Computed values

1. TbB2C2 (space group P4/mbm, No. 127): DFT (PBEsol) 300 K nanowire resistivity for a square cross section 8 nm on a side 31.2 μΩ·cm
2. Ge31Si (space group P-42m, No. 111): DFT (r2SCAN) formation energy per atom 0.00 eV/atom
3. LiBSe2 (space group I-42d, No. 122): r2SCAN+rVV10 magnetic moment 0.00 μ_B/atom
4. NiW2S4F2 (space group P-3m1, No. 164): DFT (r2SCAN) magnetic moment 0.00 μ_B/atom
5. Bi4Ni4O11 (space group Pnma, No. 62): r2SCAN+U incompressibility 102 GPa
6. zinc tin diphosphide (ZnSnP2) (space group Pna21, No. 33): hybrid DFT (HSE06) calculated smallest direct band-gap energy Eg,dir 1.72 eV, crystallographic density Dx 4.48 g/cm^3, E_hull (compound itself excluded from the hull) 9 meV atom⁻¹; vs experimental value: ZnSnP2 (chalcopyrite, I-42d): band gap = 1.45 eV (300 K, direct, undoped), density = 4.53 g/cm³ (from lattice constants)
7. Be4GeTe5 (space group P63mc, No. 186): r2SCAN+rVV10 crystallographic density Dx 5.27 g/cm^3, cohesive energy 3.55 eV/atom
8. ZnIn2SnN4 (space group Pmn21, No. 31), carriers: holes: HSE06 with spin-orbit coupling where it matters, averaged at 300 K average effective mass of holes with the HSE06 hybrid functional 1.48 mₑ
9. RbBaP (space group P4/nmm, No. 129): r2SCAN+rVV10 V/N 40.5 A^3/atom
10. MgCu5Cd4 (space group P4/m, No. 83): r2SCAN, for the best-conducting or the mean polarisation lowest plasmon energy for the most conductive or the average polarisation 10.46 eV
11. Li3PbSb3Te7 (space group R3, No. 146): hybrid DFT (HSE06) calculated VBM–CBM gap 0.97 eV
12. K5Fe8Te10 (space group I4/m, No. 87): DFT (r2SCAN) magnetic moment 0.00 μ_B/atom
13. PON (space group Ima2): GW (G0W0@r2SCAN) calculated VBM–CBM gap 8.25 eV
14. NaBi3Ge2As6O24 (space group P-3, No. 147), temperature: 300: Boltzmann equation in the hybrid HSE06 HSE06-BTE ⟨κl⟩ at room temperature 4.73 W/m-K, phonon thermal conductivity κph in the direction where it is lowest, from the Boltzmann equation with HSE06 at room temperature 1.09 W/m-K, ratio of maximum to minimum directional lattice thermal conductivity at room temperature from the Boltzmann transport equation with HSE06 6.01, average phonon linewidth as a percentage of frequency at room temperature from a BTE calculation at the HSE06 level 1.34 %, wave-like tunneling fraction of κL at room temperature from the Boltzmann transport equation with HSE06 11.04 %
15. GaAl2C (space group R-3m, No. 166): DFT (r2SCAN) crystallographic density Dx 3.85 g/cm^3, E_hull (compound itself excluded from the hull) 106 meV atom⁻¹, cohesive energy 4.43 eV/atom, N(EF) 0.10 per eV per atom
16. AlV3O6F2 (space group Pmma, No. 51), temperature: 300: Boltzmann equation in the hybrid HSE06 mean relative phonon linewidth at room temperature (HSE06) 1.1 %, wave-like tunneling fraction of κL at room temperature from the Boltzmann transport equation with HSE06 2.82 %